crystal; case; functional; remark; initial-state O 1s binding-energy shift (relative to its element's mean in the defect-free film) [eV]; initial-state O 1s binding-energy shift (relative to the same atom without the defect) [eV]
amorphous-phase InGaZnO4; "O atom (neighbours Ga at 1.91 Å (which has 3 O), Zn at 2.02 Å (4 O), Zn at 2.07 Å (4 O), Zn at 2.08 Å (4 O); 2.74 Å from the defect) at an O vacancy (charge 0; the missing O was bonded to 2 Ga and 1 Zn; nearest metals Ga at 1.4 Å, Ga at 1.5 Å, Zn at 2.8 Å, In at 2.9 Å and In at 3.4 Å)"; r2SCAN; "not checked against measurements; a learned potential made the glass; includes a lasting rearrangement of the glass; with the core hole its sign may differ"; -0.09; 0.58